{"formula": "AgAlO8Se2", "sg": "C2/m, monoclinic", "case": "sulfur dopant on a selenium site, 1/8 substitution", "xc": "HSE06", "remark": "doubtful: it includes the strain energy of another functional's geometry", "ΔE_sub [eV]": -3.57}
{"formula": "Pd3Pu2Zn", "sg": "R-3m, rhombohedral", "xc": "SevenNet-0 (machine-learned potential)", "remark": "doubtful: it relaxed to a cell whose proportions differ from the given one's by over 8%", "compression modulus [GPa]": 97}
{"formula": "Ti2Al", "sg": "P63/mmc", "case": "neutral Ti-on-Al antisite, 36-atom cell, Al-rich", "xc": "PBEsol", "formation energy [eV]": 1.77}
{"formula": "YScPd2Ga2", "sg": "P-3m1", "case": "(10-10) surface, 11.4 Å film", "xc": "WC", "E_vac − EF [eV]": 4.27}
{"formula": "CdHgTe4Zn2", "sg": "Cm, monoclinic", "case": "bismuth dopant on a mercury site, 1/4 substitution", "xc": "r2SCAN", "length of lattice vector a [Å]": 16.46, "cell parameter along the b axis [Å]": 4.457, "lattice parameter c [Å]": 7.796, "average bond length at the dopant site (4 nearest neighbors) [Å]": 3.061, "atomic volume change ΔΩ/Ω0 [%]": 0.807}
{"formula": "Mg4Ni5Sn6", "sg": "Cm", "case": "neutral Mg vacancy (site 3 of 4), 45-atom cell", "xc": "BEEF-vdW", "DOS near EF (about ±0.4 eV) [states/eV per atom]": 0.489}
{"formula": "S2Se8Sn4Ti", "sg": "P3m1, trigonal", "case": "neutral sulfur-on-selenium antisite defect (site 2 of 8), supercell of 60 atoms", "xc": "HSEsol+SOC", "remark": "doubtful: the cells may differ in a second way, such as a distortion that only some of them made, so their differences needn't come from the stated change", "computed largest gap near EF [eV]": 0.610, "computed gap between the highest occupied and lowest unoccupied levels [eV]": 0.610}
{"formula": "Al", "sg": "I4/mmm, tetragonal", "xc": "LDA", "DOS near EF (about ±0.4 eV) [states/eV per atom]": 0.373}